S at the Σ27 (115)[1-10] symmetric tilt grain boundary in fcc Cu (substituting for Cu 3.1 Å from the boundary plane, one solute atom per 1.00 nm²) was studied in r²SCAN (remark: this method missed its lab check), where its segregation energy from a substitutional site in bulk Cu (negative if bound) equals -0.30 eV.